Computed values

formula  symmetry  system  functional  remark  net magnetic moment μ [μB per atom]
Ta2CrS5Se  Cm  sheet, 2 layers  PBEsol  -  0.22
Co₂Ni₂Cu₃(0001)  R3̄m  14.3 Å film  r2SCAN  -  0.77
nickel selenite (NiSeO₃)  Pnma  (100) surface plane, 11.7 Å film  PBEsol  not the ground state  0.40
ilmenite NiTiO3  R-3  (11-20) surface, 10.0 Å film  r2SCAN+rVV10  not the ground state  0.40
Fe5AgPt3Ni  Pmm2  -  r2SCAN  -  1.70
Co₂PtPd(110)  P4/mmm  7.5 Å film  HSE06  doubtful: the cells may be in different spin or electronic states, so their differences needn't come from the stated change  1.34
Zr₂TiGa₂(101)  P4/mbm  9.9 Å film  r2SCAN  -  0.42
perovskite yttrium orthoferrite(100)  -  8.3 Å film  PBEsol  -  0.59
NiAgSe₃  -  film, in (010) orientation,, about 12 Å thick (on the ordered crystal's own axes), with S for the outermost Se  HSE06  -  0.20
Co7Ga3  C2/m  (110) surface, 7.6 Å film  optB86b-vdW  -  0.85
IrCo(112̄0)  P6̄m2  5.3 Å film  HSE06  -  1.47
Ti₃Ga  -  film, in (111) orientation,, about 9 Å thick, with Al for the outermost Ga  r2SCAN  -  0.38